Calculated properties

## Rb2SnBrI3 in Immm
GW (G0W0@HSE06) results
computed bandgap: 2.1 eV

## B2CSe in I-42d, at p = 5 GPa
SCAN0 results
computed bandgap: 2.4 eV

## ScKTe2 in R3m
DFT (LDA) results
computed bandgap: 0.9 eV

## low quartz (SiO2)
DFT-PBEsol results
computed bandgap: 5.7 eV
measured: band gap = 9.0 eV (quartz, approximate)

## TaNb2VC4 in P3m1
DFT-PBEsol results
computed bandgap: 0.0 eV

## CaLa2TiO6 in R3
hybrid DFT (HSE06) results
computed bandgap: 5.2 eV

## LaAg3Al2 in Cmmm
hybrid DFT (HSE06) results
computed bandgap: 0.0 eV

## Ga2Sb2Te5Se in Cm
rMGGAC results
computed bandgap: 1.2 eV

## MoSn2S6 in R-3
HISS results
computed bandgap: 0.0 eV

## K2CdCl2Br2 in I4/mmm, with the lattice vectors of Rb2CdCl2Br2
SOGGA results
computed bandgap: 2.8 eV

## Rh2Cu3 in R-3m, under biaxial strain of +0.5% in the (0001) plane
optB88-vdW results
computed bandgap: 0.0 eV

## Ge3SiO8 in Pmmm
DD-RSH-CAM results
computed bandgap: 6.3 eV